Simulation summary

crystal & space group & system & method & remark & result \\
\hline
orthorhombic Ga$_6$AlSb$_7$ & #44 & at 3 GPa & r²SCAN & - & volume 28 Å^3/atom \\
monoclinic ordered Si$_{0.5}$Ge$_{2.5}$N$_4$ & #6 & uniaxial ε_[001] = +1.5%, ε$_⊥$ = 0 & PET-OMat-S (machine-learned potential) & without LO-TO splitting & highest-frequency Γ mode without LO–TO splitting 893 1/cm \\
cubic KLaTi$_2$O$_6$ & #225 & - & HSEsol & doubtful: it includes the strain energy of another functional's geometry & E$_{rel}$ (reference: P4/mmm ordering, 33% unlike pairs) 58.84 meV atom⁻¹ \\
monoclinic Pt$_3$Cd$_3$SnSb & #6 & - & PET-OMat-S (machine-learned potential) & - & lowest zone-center optical phonon frequency (negative if imaginary) 42.10 1/cm \\
orthorhombic AuAgHg$_2$ & #25 & (001) in-plane biaxial strain of -2.25% & PET-OMAD-S (machine-learned potential) & - & ΔE vs. the undeformed cell 3.861 meV atom⁻¹; mean in-plane stress σ$_∥$ (positive = tensile) -1.487 GPa \\
ZrSiC2 & Cm & at 1.5 GPa & optB86b-vdW & doubtful & conduction-band effective mass 1.80 m_e \\
ReMo$_2$S$_5$Se & - & free-standing 2D crystal & LDA & doubtful & work function Φ 4.2 eV \\
rhombohedral ordered Ga$_{0.8}$Al$_{0.2}$P & #160 & +4.5% [11$\bar{2}$0]/[1$\bar{1}$00] shear strain & PBEsol & - & conduction-band effective mass 0.37 m_e \\